Computed values

Crystal & Symmetry & Theory & Remark & Enthalpy of mixing ΔH$_{mix}$ from the Amm2 end members B$_3$AlNP$_3$ and B$_3$AlNAs$_3$ [meV per atom] \\
\hline
B$_3$AlNAsP$_2$ & Pm & SCAN & doubtful: it includes the strain energy of another functional's geometry & 23.34 \\